Calculated properties

At the HSE06+SOC level, Al₀.₅Ga₀.₅Sb/InAs, pseudomorphic on GaSb(001) shows an electron barrier from the first layer into the second of -1.292 eV, a hole barrier from the first layer into the second of 0.371 eV, a computed first layer's gap of 1.184 eV and a computed second layer's gap of 0.263 eV.

According to r2SCAN+rVV10 with HSE06 band edges, F4̄3m InSb(100) on P2₁/c HfO₂(111̄) has a valence offset (film less substrate) of 4.05 eV and a conduction offset (film less substrate) of -1.53 eV.

At the r2SCAN with HSE06 band edges level, the Ti₂AlC/Ga₂AsP(001) contact (remark: this method failed a lab check: a barrier's change between two contacts on one III–V crystal; this method failed a lab check: a barrier's change between two nitrides or other such compounds on Si or Ge) shows an electron barrier of 0.78 eV and a hole barrier of 1.03 eV.

According to r2SCAN+rVV10 with HSE06 band edges, the PtTe₂/PtS₂ vdW heterojunction has an electron barrier from the lower sheet into the upper of 0.186 eV.